DFT results

r²SCAN gives Ca$_2$PaF$_{11}$ (Ibam, #72) an average net Bader charge per Ca atom of 1.72 e, an average net Bader charge per Pa atom of 3.36 e and an average net Bader charge per F atom of -0.62 e.